Simulation summary

DFT-HSE06 run on tetragonal AlMgPt2 [P4/mmm] finished: V/N = 14.9 Å³ per atom
DFT-r2SCAN run on tetragonal CuMgZn2 [I4/mmm] finished: V/N = 14.4 Å³ per atom